Computed values

At the r2SCAN level, Cd3S2Te [Immm] shows a volume of 23.0 Å³ per atom.